Task: estimate the DFT-HSE06 result for an O vacancy near the interface of orthorhombic HfO2(100) on amorphous SiO2 (5.0 Å into the amorphous SiO2 from interface 1, total charge 0, reaction: Si-Si + H2 → Si-H + H-Si) (remark: one path at one site in one model; may include a change elsewhere in the stack; not checked against measurements).
Answer: initial-state energy on the reaction path, measured from the bare neutral site and isolated H2 0.04 eV, transition-state energy relative to the isolated neutral site and gas-phase H2 2.15 eV and final-state energy relative to the isolated neutral site and gas-phase H2 -0.66 eV

Q: What does r2SCAN+rVV10 give for an ordinary Hf-O bond near the o-phase Hf0.5Zr0.5O2(100)/a-Al2O3 interface (0.0 Å into the amorphous Al2O3 from interface 1, total charge 0, reaction: among the atoms of Hf-O + H2, a step that breaks Hf-O and H-H and forms Zr-H, Al-H and O-H) (remark: one path at one site in one model; not checked against measurements)?
A: The initial-state energy on the reaction path, measured from the bare neutral site and isolated H2 is 0.17 eV and the final-state energy relative to the isolated neutral site and gas-phase H2 is 0.83 eV.

Task: estimate the RPBE result for V_O defect in the interface region of a-La2O3 on a-SiO2 (2.4 Å into the amorphous La2O3 from interface 1, total charge 0, reaction: the O vacancy + H2 → 2 H on its cations) (remark: one path at one site in one model; the start was held apart, and is no minimum; a lower spin state wasn't relaxed; not checked against measurements).
Answer: initial-state energy on the reaction path, measured from the bare neutral site and isolated H2 0.44 eV

Q: What does RPBE give for oxygen vacancy near the Al2SiO5/GaN(0001) interface (2.4 Å into the amorphous Al2SiO5 from interface 1, the Ga face, (0001), of GaN against Al2SiO5, total charge 0, reaction: Si-Si + H2 → Si-H + H-Si) (remark: one path at one site in one model; the reactants have a lower arrangement; not checked against measurements)?
A: The initial-state energy on the reaction path, measured from the bare neutral site and isolated H2 is 1.55 eV.

Q: What does DFT-r2SCAN give for the oxygen vacancy (V_O) close to the interface of arsenic-terminated In0.5Ga0.5As(001) with Al2O3 (1.8 Å into the amorphous Al2O3 from interface 1, the upper As-terminated (001) face of In0.5Ga0.5As against Al2O3, total charge 0, reaction: the O vacancy + H2 → 2 H on its cations) (remark: one path at one site in one model; not checked against measurements)?
A: The initial-state energy on the reaction path, measured from the bare neutral site and isolated H2 is 0.65 eV, the transition-state energy relative to the isolated neutral site and gas-phase H2 is 0.77 eV and the final-state energy relative to the isolated neutral site and gas-phase H2 is -1.11 eV.

Task: estimate the HISS result for V_O defect in the interface region of a-HfO2 on a-In3GaZn2O8 (2.0 Å into the amorphous In3GaZn2O8 from interface 2, total charge 0, reaction: the O vacancy + H2 → 2 H on its cations) (remark: one path at one site in one model; only one step of a longer route, starting from an intermediate; not checked against measurements).
Answer: initial-state energy on the reaction path, measured from the bare neutral site and isolated H2 0.94 eV, transition-state energy relative to the isolated neutral site and gas-phase H2 1.51 eV and final-state energy relative to the isolated neutral site and gas-phase H2 0.56 eV

Task: estimate the HISS result for oxygen vacancy near the SiO2/GaN(1-100) interface (0.7 Å into the amorphous SiO2 from interface 1, total charge 0, reaction: the O vacancy + H2 → 2 H on its cations) (remark: one path at one site in one model; an end point may not be fully relaxed; the path dips below its start; not checked against measurements).
Answer: initial-state energy on the reaction path, measured from the bare neutral site and isolated H2 0.33 eV

Task: estimate the RPBE result for a regular bond between Zn and O near the interface of amorphous Al2O3 on (11-20) ZnO (0.1 Å into the ZnO from interface 1, total charge 0, reaction: Zn-O + H2 → Zn-H + H-O) (remark: one path at one site in one model; the reactants have a lower arrangement; not checked against measurements).
Answer: initial-state energy on the reaction path, measured from the bare neutral site and isolated H2 2.65 eV